Relaxed structures from a DFT study of Ge on Al's site next to Mg on Al's site in AlN (P63mc)

They can include metastable forms and reference structures, such as a clean host or a free molecule. Learned potentials proposed many of the starting structures, and made any amorphous part.

A periodic cell (Al148GeMgN150), relaxed in HSEsol:
300
Lattice="15.4668 0 0 -7.7334 13.3947 0 0 0 14.8366" pbc="T T T"
Al 0.001 1.784 -0.001
Al 6.186 1.785 -0.001
Al 12.372 1.783 -0.001
Al -1.546 4.461 -0.001
Al 4.639 4.464 -0.001
Al 7.731 4.463 -0.001
Al 3.093 7.145 0
Al 6.184 7.145 0
Al 9.275 7.145 0
Al -1.543 9.827 0.009
Al 7.731 9.824 -0.001
Al -6.187 12.502 0
Al 3.092 12.5 -0.001
Al 6.186 12.501 -0.001
N -0.001 1.786 1.891
N 3.091 1.788 1.887
N 6.186 1.786 1.889
N 9.282 1.788 1.888
N 12.373 1.785 1.891
N -1.547 4.463 1.894
N 1.546 4.463 1.888
N 4.639 4.465 1.89
N 7.732 4.465 1.89
N 10.825 4.462 1.892
N -3.095 7.134 1.876
N -0.001 7.134 1.878
N 3.092 7.144 1.891
N 6.186 7.144 1.891
N 9.279 7.143 1.895
N -4.647 9.826 1.882
N -1.547 9.824 1.905
N 1.555 9.828 1.873
N 4.642 9.824 1.887
N 7.731 9.823 1.889
N -6.189 12.502 1.891
N -3.102 12.508 1.872
N 0.009 12.508 1.872
N 3.095 12.503 1.889
N 6.187 12.502 1.89
Al 10.826 6.248 2.44
Al -1.545 6.253 2.436
Al -3.103 8.925 2.447
Al 1.548 0.893 2.471
Al 4.638 0.892 2.473
Al 7.734 0.891 2.473
Al 10.825 0.891 2.471
Al 13.92 0.891 2.471
Al 0.004 3.57 2.469
Al 3.093 3.571 2.472
Al 6.184 3.57 2.472
Al 9.276 3.568 2.469
Al 12.373 3.567 2.469
Al 1.547 6.249 2.471
Al 7.728 6.249 2.47
Al 4.638 6.251 2.472
Al 0.018 8.926 2.479
Al 3.093 8.934 2.474
Al 6.184 8.931 2.472
Al 9.277 8.935 2.471
Al -4.636 11.612 2.467
Al -1.546 11.632 2.479
Al 1.544 11.608 2.47
Al 4.639 11.608 2.472
Al 7.733 11.609 2.472
N -3.204 8.844 4.325
N 0.109 8.866 4.323
N -1.55 11.741 4.321
N 1.544 0.894 4.363
N 4.625 0.917 4.362
N 7.746 0.918 4.361
N 10.829 0.896 4.363
N 13.921 0.894 4.362
N -0.005 3.576 4.362
N 3.091 3.573 4.362
N 6.186 3.576 4.363
N 9.282 3.579 4.361
N 12.373 3.57 4.364
N 1.55 6.226 4.362
N 4.641 6.249 4.362
N 7.736 6.247 4.362
N 10.834 6.237 4.365
N -1.573 6.26 4.363
N 3.118 8.929 4.362
N 6.188 8.929 4.362
N 9.258 8.928 4.363
N -4.637 11.603 4.361
N 1.548 11.611 4.361
N 4.643 11.611 4.363
N 7.733 11.61 4.363
Al 0 1.783 4.944
Al 3.089 1.792 4.947
Al 6.185 1.785 4.941
Al 9.283 1.789 4.946
Al 12.374 1.778 4.946
Al 1.551 4.457 4.949
Al 4.638 4.464 4.944
Al 7.729 4.462 4.946
Ge -3.11 7.143 4.944
Al 3.092 7.145 4.94
Al 6.183 7.144 4.943
Al 0.035 7.158 4.947
Al 9.258 7.155 4.948
Al -4.668 9.822 4.948
Mg -1.527 9.842 4.935
Al 1.557 9.814 4.938
Al 4.645 9.825 4.946
Al 7.722 9.827 4.947
Al -6.183 12.501 4.943
Al -3.085 12.521 4.941
Al -0.007 12.518 4.938
Al 3.09 12.5 4.943
Al 6.187 12.503 4.945
Al -1.549 4.444 4.952
Al 10.824 4.434 4.954
N -0.002 1.787 6.835
N 3.09 1.789 6.838
N 6.186 1.788 6.835
N 9.283 1.79 6.837
N 12.374 1.788 6.836
N -1.55 4.467 6.835
N 1.545 4.462 6.839
N 4.639 4.465 6.835
N 7.734 4.466 6.836
N 10.828 4.465 6.838
N -3.099 7.138 6.817
N -0.002 7.138 6.837
N 3.092 7.143 6.833
N 6.187 7.144 6.834
N 9.282 7.143 6.834
N -4.645 9.818 6.837
N 1.551 9.822 6.838
N 4.643 9.824 6.837
N 7.732 9.823 6.838
N -6.187 12.501 6.835
N -3.097 12.506 6.839
N 0.002 12.507 6.837
N 3.094 12.503 6.836
N 6.187 12.503 6.836
N -1.55 9.82 6.966
Al 1.547 0.892 7.417
Al 4.639 0.893 7.417
Al 7.733 0.892 7.416
Al 10.826 0.891 7.418
Al 13.92 0.892 7.419
Al 0.002 3.569 7.421
Al 3.094 3.572 7.42
Al 6.184 3.57 7.417
Al 9.275 3.568 7.423
Al 12.373 3.567 7.425
Al -1.526 6.244 7.431
Al 7.728 6.249 7.42
Al 10.806 6.238 7.434
Al 1.549 6.25 7.419
Al 4.638 6.251 7.416
Al -0.002 8.937 7.431
Al 3.093 8.932 7.416
Al 6.185 8.93 7.42
Al 9.276 8.933 7.424
Al -3.089 8.958 7.445
Al -4.637 11.611 7.417
Al -1.546 11.608 7.427
Al 1.543 11.607 7.414
Al 4.639 11.609 7.417
Al 7.733 11.61 7.418
N 1.545 0.893 9.308
N 4.637 0.897 9.309
N 7.735 0.898 9.308
N 10.827 0.895 9.308
N 13.92 0.894 9.309
N -0.003 3.573 9.309
N 3.093 3.573 9.31
N 6.187 3.574 9.307
N 9.281 3.575 9.311
N 12.373 3.572 9.311
N 1.546 6.248 9.31
N -1.554 6.253 9.31
N 4.64 6.251 9.307
N 7.735 6.251 9.309
N 10.829 6.25 9.311
N -3.111 8.913 9.328
N 0.015 8.92 9.327
N 3.097 8.929 9.308
N 6.187 8.929 9.309
N 9.276 8.928 9.312
N -4.641 11.606 9.31
N -1.548 11.625 9.326
N 1.547 11.609 9.309
N 4.641 11.609 9.308
N 7.733 11.609 9.308
Al -0.001 1.785 9.892
Al 3.092 1.787 9.89
Al 6.186 1.786 9.888
Al 9.28 1.786 9.891
Al 12.373 1.783 9.893
Al -1.548 4.463 9.896
Al 1.547 4.464 9.892
Al 4.64 4.465 9.89
Al 7.731 4.465 9.892
Al 10.826 4.462 9.897
Al -3.097 7.142 9.914
Al 0.004 7.144 9.898
Al 3.094 7.144 9.889
Al 6.185 7.144 9.891
Al 9.277 7.145 9.896
Al -4.646 9.823 9.9
Al -1.545 9.824 9.864
Al 1.551 9.823 9.893
Al 4.64 9.823 9.889
Al 7.73 9.824 9.892
Al -6.187 12.502 9.89
Al -3.094 12.506 9.893
Al 0.001 12.506 9.892
Al 3.092 12.501 9.888
Al 6.186 12.501 9.891
N -0.001 1.786 11.782
N 3.091 1.787 11.78
N 6.186 1.788 11.778
N 9.281 1.788 11.78
N 12.373 1.786 11.783
N -1.548 4.464 11.783
N 1.546 4.464 11.781
N 4.64 4.466 11.781
N 7.733 4.466 11.782
N 10.826 4.465 11.785
N -3.095 7.14 11.797
N -0.001 7.139 11.787
N 3.094 7.143 11.779
N 6.186 7.143 11.782
N 9.279 7.143 11.784
N -4.644 9.823 11.788
N -1.549 9.822 11.768
N 1.55 9.824 11.783
N 4.641 9.823 11.78
N 7.732 9.823 11.782
N -6.189 12.503 11.779
N -3.097 12.504 11.783
N 0.002 12.505 11.782
N 3.095 12.503 11.778
N 6.187 12.502 11.781
Al 1.547 0.893 12.363
Al 4.64 0.895 12.361
Al 7.732 0.894 12.361
Al 10.826 0.892 12.363
Al 13.92 0.892 12.364
Al 0.001 3.571 12.364
Al 3.093 3.572 12.363
Al 6.185 3.571 12.363
Al 9.278 3.57 12.365
Al 12.373 3.57 12.366
Al -1.545 6.248 12.369
Al 10.823 6.249 12.371
Al 1.549 6.25 12.363
Al 4.639 6.251 12.364
Al 7.731 6.25 12.366
Al -3.09 8.935 12.362
Al -0.003 8.933 12.356
Al 3.094 8.93 12.362
Al 6.185 8.93 12.363
Al 9.278 8.93 12.366
Al -4.642 11.612 12.362
Al -1.547 11.607 12.354
Al 1.548 11.61 12.36
Al 4.639 11.609 12.362
Al 7.733 11.61 12.363
N 4.64 0.897 14.249
N 7.732 0.897 14.249
N -0.002 8.931 14.25
N 3.096 8.928 14.25
N -4.644 11.61 14.249
N -1.547 11.608 14.247
N 1.549 11.611 14.246
N 1.546 0.893 14.253
N 10.827 0.893 14.253
N 13.92 0.893 14.255
N 0 3.571 14.255
N 3.093 3.572 14.252
N 6.186 3.572 14.254
N 9.279 3.572 14.255
N 12.373 3.571 14.257
N -1.546 6.247 14.256
N 1.549 6.25 14.252
N 10.822 6.249 14.26
N 4.64 6.251 14.254
N 7.732 6.251 14.257
N -3.092 8.932 14.256
N 6.186 8.929 14.253
N 9.277 8.928 14.255
N 4.64 11.609 14.252
N 7.733 11.609 14.254
Al 3.094 1.786 14.835
Al 9.278 1.783 14.835
Al 1.548 4.465 14.835
Al 10.825 4.46 14.834
Al -3.093 7.144 14.822
Al 0.003 7.145 14.828
Al -4.643 9.827 14.83
Al 1.548 9.826 14.828
Al 4.639 9.823 14.835
Al -3.094 12.504 14.828
Al 0.002 12.503 14.828

A periodic cell (Al148GeMgN150, charge -2), relaxed in HSEsol:
300
Lattice="15.4668 0 0 -7.7334 13.3947 0 0 0 14.8366" pbc="T T T"
Al 3.096 1.784 0
Al 1.544 4.465 0.001
Al 4.636 4.469 0.002
Al -3.093 7.14 0.003
Al 3.096 7.148 0
Al 9.281 7.143 -0.001
Al -6.194 12.503 -0.001
Ge 3.15 12.509 0.056
N -0.012 1.781 1.89
N 3.09 1.787 1.892
N 6.191 1.786 1.894
N 9.297 1.778 1.886
N 12.353 1.774 1.888
N -1.548 4.462 1.887
N 1.544 4.464 1.891
N 4.636 4.467 1.893
N 7.733 4.464 1.886
N 10.828 4.465 1.891
N -3.095 7.14 1.893
N 0 7.143 1.887
N 6.184 7.145 1.887
N 9.279 7.144 1.89
N 3.093 7.152 1.894
N -4.643 9.822 1.89
N -1.551 9.817 1.895
N 1.547 9.838 1.897
N 4.637 9.843 1.882
N 7.731 9.823 1.888
N -6.195 12.503 1.889
N -3.102 12.502 1.891
N 6.168 12.492 1.889
N 0.007 12.49 2.034
Al 1.541 0.892 2.468
Al 4.647 0.889 2.466
Al 7.749 0.876 2.489
Al 13.898 0.881 2.474
Al -0.005 3.568 2.469
Al 3.092 3.571 2.471
Al 6.188 3.567 2.467
Al 9.28 3.56 2.468
Al 12.37 3.562 2.47
Al -1.546 6.25 2.469
Al 7.731 6.249 2.467
Al 10.825 6.248 2.473
Al 1.546 6.255 2.469
Al 4.638 6.255 2.471
Al -3.092 8.93 2.472
Al 0.002 8.937 2.47
Al 6.177 8.936 2.468
Al 9.277 8.931 2.469
Al 3.091 8.952 2.477
Al -4.642 11.611 2.468
Al -1.543 11.614 2.484
Al 7.722 11.612 2.472
Al 10.817 0.891 2.583
Al 1.506 11.594 2.636
Al 4.633 11.609 2.58
N 3.068 12.488 2.794
N 1.547 0.895 4.36
N 4.634 0.895 4.363
N 7.729 0.914 4.393
N 13.921 0.894 4.37
N 0.002 3.574 4.36
N 3.091 3.573 4.362
N 6.18 3.579 4.361
N 9.266 3.598 4.361
N 12.388 3.595 4.361
N -1.549 6.249 4.359
N 1.545 6.246 4.361
N 4.639 6.247 4.362
N 7.733 6.253 4.358
N 10.825 6.253 4.363
N -3.1 8.924 4.364
N -0.015 8.902 4.365
N 3.094 8.923 4.374
N 6.197 8.906 4.36
N 9.279 8.928 4.361
N -4.648 11.607 4.36
N -1.595 11.599 4.384
N 7.757 11.609 4.362
N 10.825 1.032 4.49
N 1.43 11.526 4.538
N 4.76 11.539 4.486
Al 3.088 12.497 4.741
Al 0.001 1.787 4.94
Al 3.092 1.787 4.942
Al 6.181 1.792 4.945
Al -1.542 4.472 4.943
Al 1.546 4.464 4.944
Al 4.637 4.465 4.943
Al 7.726 4.473 4.941
Al 10.826 4.463 4.938
Al -3.095 7.142 4.942
Al -0.006 7.133 4.944
Al 3.093 7.139 4.942
Al 6.189 7.135 4.942
Al 9.278 7.144 4.941
Al -4.642 9.823 4.941
Al -1.55 9.82 4.946
Al 7.73 9.823 4.938
Al -6.181 12.503 4.942
Al -3.111 12.502 4.948
Al 9.26 1.822 4.986
Al 12.389 1.818 4.979
Al 1.525 9.778 4.996
Al 4.658 9.791 4.981
Al -0.049 12.504 4.964
Al 6.222 12.5 4.98
N 0.012 1.794 6.831
N 3.09 1.789 6.833
N 6.169 1.797 6.836
N -1.541 4.471 6.835
N 1.547 4.464 6.835
N 4.636 4.465 6.834
N 7.727 4.473 6.833
N 10.827 4.47 6.83
N -3.094 7.142 6.835
N -0.004 7.133 6.835
N 3.093 7.127 6.832
N 6.188 7.136 6.834
N 9.279 7.144 6.834
N -4.642 9.822 6.834
N -1.551 9.817 6.839
N 7.736 9.82 6.831
N -6.181 12.504 6.834
N -3.107 12.505 6.84
N 3.096 12.503 6.773
N 9.254 1.808 6.867
N 12.402 1.807 6.86
N 1.543 9.78 6.874
N 4.643 9.788 6.862
N -0.036 12.517 6.856
N 6.217 12.515 6.861
Al 10.827 0.884 7.347
Al 1.549 11.615 7.337
Al 4.631 11.613 7.349
Al 1.548 0.894 7.417
Al 4.634 0.895 7.417
Al 7.716 0.899 7.418
Al 13.934 0.902 7.42
Al 0.001 3.574 7.418
Al 3.092 3.572 7.418
Al 6.184 3.575 7.417
Al 9.276 3.585 7.42
Al 12.376 3.583 7.42
Al 1.545 6.248 7.419
Al 4.64 6.248 7.418
Al -1.548 6.25 7.421
Al 7.733 6.251 7.42
Al 10.826 6.252 7.416
Al -3.096 8.929 7.417
Al -0.011 8.918 7.426
Al 3.094 8.91 7.425
Al 6.195 8.921 7.422
Al 9.28 8.929 7.416
Al -4.643 11.608 7.42
Al -1.557 11.608 7.42
Al 7.744 11.606 7.42
N 1.548 0.894 9.308
N 4.634 0.895 9.303
N 7.719 0.898 9.298
N 10.83 0.904 9.256
N 13.934 0.902 9.297
N 0.001 3.574 9.309
N 3.092 3.572 9.309
N 6.185 3.577 9.305
N 9.279 3.592 9.301
N 12.375 3.589 9.304
N 1.545 6.248 9.31
N 4.641 6.249 9.308
N -1.547 6.252 9.311
N 7.734 6.252 9.31
N 10.827 6.255 9.307
N -3.099 8.927 9.305
N -0.013 8.919 9.306
N 3.095 8.913 9.301
N 6.201 8.921 9.305
N 9.283 8.928 9.308
N -4.642 11.606 9.308
N -1.558 11.603 9.306
N 1.54 11.607 9.256
N 4.65 11.603 9.259
N 7.748 11.601 9.303
Al 9.278 1.789 9.842
Al 12.375 1.789 9.849
Al 1.545 9.824 9.849
Al 4.641 9.819 9.85
Al 3.094 12.504 9.809
Al 6.19 12.503 9.848
Al 0.002 1.787 9.893
Al 3.094 1.785 9.894
Al 6.183 1.787 9.888
Al -1.547 4.467 9.895
Al 1.547 4.465 9.894
Al 4.641 4.465 9.893
Al 7.733 4.465 9.895
Al 10.826 4.469 9.892
Al -3.094 7.145 9.893
Al -0.001 7.145 9.898
Al 3.093 7.141 9.895
Al 6.187 7.142 9.895
Al 9.281 7.144 9.893
Al -4.639 9.823 9.894
Al -1.549 9.822 9.89
Al 7.737 9.822 9.892
Al -6.185 12.501 9.894
Al -3.094 12.503 9.89
Al 0.001 12.501 9.869
N 9.274 1.8 11.715
N 12.39 1.797 11.731
N 1.55 9.809 11.73
N 4.641 9.805 11.731
N 3.11 12.511 11.684
N 6.205 12.511 11.729
N 0.004 1.789 11.781
N 3.091 1.788 11.783
N 6.174 1.793 11.766
N -1.545 4.468 11.784
N 1.546 4.465 11.784
N 4.638 4.466 11.781
N 7.732 4.466 11.783
N 10.829 4.468 11.779
N -3.094 7.143 11.781
N 0.001 7.143 11.786
N 3.094 7.138 11.781
N 6.188 7.142 11.783
N 9.281 7.145 11.783
N -4.639 9.823 11.784
N -1.546 9.814 11.769
N 7.735 9.823 11.781
N -6.186 12.503 11.781
N -3.1 12.507 11.77
N 0 12.505 11.759
Al 10.824 0.901 12.267
Al 13.913 0.889 12.341
Al 3.092 8.937 12.347
Al 1.576 11.61 12.297
Al 4.648 11.607 12.269
Al 1.547 0.893 12.366
Al 4.645 0.892 12.366
Al 7.74 0.907 12.354
Al -0.001 3.572 12.366
Al 3.094 3.572 12.367
Al 6.186 3.568 12.369
Al 9.283 3.561 12.359
Al 12.372 3.563 12.358
Al 7.734 6.249 12.367
Al 10.828 6.249 12.367
Al -1.546 6.254 12.367
Al 1.548 6.253 12.368
Al 4.639 6.251 12.367
Al -3.087 8.932 12.37
Al 0.01 8.944 12.358
Al 6.179 8.935 12.357
Al 9.281 8.932 12.367
Al -4.636 11.612 12.369
Al -1.547 11.607 12.371
Al 7.726 11.614 12.358
N 10.824 0.964 14.113
N 1.683 11.547 14.125
N 4.728 11.565 14.111
N 13.913 0.89 14.239
N 7.74 1.02 14.201
N 9.291 3.597 14.249
N 3.109 8.913 14.243
N 6.191 8.923 14.248
N -1.642 11.552 14.215
N 1.542 0.897 14.256
N 4.638 0.897 14.256
N 0 3.57 14.255
N 3.089 3.573 14.256
N 6.172 3.593 14.256
N 12.38 3.572 14.251
N 1.548 6.249 14.257
N -1.543 6.252 14.257
N 4.638 6.25 14.256
N 7.734 6.253 14.255
N 10.829 6.251 14.256
N -3.101 8.91 14.257
N 0.013 8.939 14.252
N 9.279 8.929 14.256
N -4.661 11.611 14.256
N 7.735 11.613 14.25
Al -0.012 1.78 14.833
Al 6.204 1.792 14.829
Al 9.285 1.792 14.815
Al 12.352 1.771 14.825
Al -1.547 4.464 14.834
Al 7.735 4.461 14.83
Al 10.832 4.464 14.834
Al 6.186 7.144 14.833
Al 0.004 7.157 14.833
Al -4.637 9.825 14.834
Al -1.553 9.83 14.831
Al 1.577 9.847 14.829
Al 4.643 9.835 14.817
Al 7.73 9.827 14.831
Al -3.091 12.49 14.829
Mg 0.04 12.498 14.829
Al 6.173 12.494 14.827
